formula	space group	case	method	calculated band gap [eV]
intermetallic Ca<sub>2</sub>IrPdZn	Imm2	(100) surface plane, 4.2 Å thick layer	HSE06	0.0
intermetallic Ni<sub>2</sub>AgCu<sub>5</sub>	Pmm2	(110) surface plane, 6.2 Å thick layer	r2SCAN	0.0
intermetallic TiMoAl<sub>2</sub>	Imm2	-	HSEsol	0.0
intermetallic Zr<sub>4</sub>Co	Ibam	(010) surface plane, 6.3 Å thick layer	HSE06	0.0
NbCr2Mn3Ru6	C2/m	-	BEEF-vdW	0.0
intermetallic CaBi	P4/mmm	(110) surface plane, 7.9 Å thick layer	PBEsol	0.0
Al<sub>2</sub>Ga<sub>3</sub>P<sub>2</sub>As<sub>3</sub>	Cm	-	r²SCAN0	2.9
Mg<sub>2</sub>PtH<sub>4</sub> (magnesium platinum hydride)	Fmmm	-	LDA	0.0
ZrTe<sub>2</sub> (zirconium telluride)	C2/m	(010) surface plane, 5.8 Å thick layer	optB88-vdW	0.0
HCoOCl	P6<sub>3</sub>mc	-	HSE06	4.4
intermetallic Zr<sub>2</sub>Co<sub>3</sub>Ni<sub>3</sub>	Pmmm	-	PBEsol	0.0
AlNbCN	P3m1	-	r2SCAN	0.0